First-principles data

crystal	space group	system	method	formation energy per atom [eV atom⁻¹]
Sc0.125Ga1.875O3	C2/m	random alloy	r²SCAN	-2.18
V0.75Nb0.25As2	C2/m	random alloy	r²SCAN	-0.46
BeSe0.631S0.369	F-43m	random alloy	r²SCAN	-1.03
C3H4CuN3S	P21/c	-	r²SCAN+rVV10	-0.02
InSCl	P21/c	-	r²SCAN+rVV10	-1.08
ScBiSe3	P21/m	-	r²SCAN+rVV10	-1.17
RuGe0.75Si0.25	P213	random alloy	r²SCAN	-0.35
Sr3Si0.375Ge0.625O	Pnma	random alloy	r²SCAN+rVV10	-1.60